Computed values

At the RPBE on r²SCAN geometries level, Ru substituted at the Ta position in non-crystalline Ir₄₅Ta₅₅ (sample mean, one value per site) (remark: not checked against measurements; a learned potential made the glass; only 2 sites gave a value) shows a formation energy of the substitutional atom, bulk Ru and Ta references of -0.19 eV.
At the r²SCAN+rVV10 on rescaled rev-vdW-DF2 geometries level, substitutional Cu on one Al site 1.1 Å below the Al-terminated Al₃Ta(110) surface (remark: the same calculation in rev-vdW-DF2 missed its lab check on pure metals) shows a Cu-for-Al substitution energy vs. solid copper and aluminum of 0.92 eV and an E_seg (vs. equivalent site 4.0 Å deep, negative when this site is preferred) of 0.14 eV.